Compound  Symmetry  System  Functional  net magnetic moment μ [μB per atom]
MnFePd3Ni3  Pmm2  -  vdW-DF  1.20
MnCoPt2  Pmmm  under uniaxial strain of -3.6% in the [100] direction, other dimensions fixed  DFT (PBEsol)  0.00
manganese chloride  C2/m  under biaxial strain of -1.2% in the (001) plane  rVV10  0.00
RhCu  Pmma  -  revTPSS  0.42